{"compound": "Mg2VSbO6", "space_group": "R3", "method": "r2SCAN", "average Bader volume per Mg atom [Å³]": 4.7, "average Bader volume per V atom [Å³]": 8.0, "average Bader volume per Sb atom [Å³]": 9.1, "average Bader volume per O atom [Å³]": 13.2}